- ordered Hf2.5Zr0.5CP in Amm2, orthorhombic: r2SCAN density of states within about 0.2 eV of the Fermi level 0.331 states/eV per atom
- AgPd3AuNi in P-6m2, hexagonal: AM05 density of states within about 0.2 eV of the Fermi level 1.528 states/eV per atom, spin polarisation near the Fermi level -65.04 %, largest spin moment on one atom 0.732 μB